Q: What does PBEsol on r2SCAN geometries give for one impact of a neutral 25 eV Ar atom on (2×1)-reconstructed Si0.5Ge0.5(100) surface with every dimer atom capped by a single H (incident along the surface normal, aim point 0.1 Å from the topmost Si, trajectory 0.50 Å from H (1.4 Å above the top) and 0.10 Å from a top Si, T = 0 K, at peak force on the projectile) (remark: not checked against measurements; one trajectory, not a mean)?
A: The PE vs. resting slab + distant projectile is 10.74 eV.